Computed values

Sr2FeAlO6 [P4/mmm, tetragonal], Si replacing Al (Si_Al), 1 in 4 by HSE12s (remark: doubtful) -> net spin moment of the cell 15 μB
TlBi2Cl7 [P-1, triclinic], neutral Cl vacancy (V_Cl) (site 5 of 7), 40-atom cell by PBEsol -> net spin moment of the cell 1 μB, largest spin moment on one atom 0.298 μB
akimotoite (MgSiO3), Re replacing Si (Re_Si), 1 in 8 by r2SCAN -> net spin moment of the cell 3 μB
CuBS2 [I-42d, tetragonal], Zr replacing Cu (Zr_Cu), 1 in 10 by PBEsol (remark: doubtful: the moment doesn't fit the electron count, so bands are partly filled on this k-mesh) -> net spin moment of the cell 2.359 μB, largest spin moment on one atom 0.811 μB
MgVO3 [Cmcm], Ca substituting for Mg, 1 in 6 by r2SCAN+rVV10 -> net spin moment of the cell 6 μB, largest spin moment on one atom 0.793 μB
Al3PSb2 [P3m1, trigonal], neutral Al vacancy (V_Al) (site 3 of 6), 36-atom cell by TASK (remark: doubtful: the moment doesn't fit the electron count, so bands are partly filled on this k-mesh) -> net spin moment of the cell 0.797 μB, largest spin moment on one atom 0.248 μB
ScNi2AsO6 [R3], Cd substituting for Sc, 1 in 4 by revTPSS -> net spin moment of the cell 1 μB, largest spin moment on one atom 1.514 μB
TaFePt14 [P4/mmm, tetragonal], neutral Fe on the Pt site (Fe_Pt) (site 3 of 5), 32-atom cell by HSE06 -> net spin moment of the cell 19.08 μB, largest spin moment on one atom 3.841 μB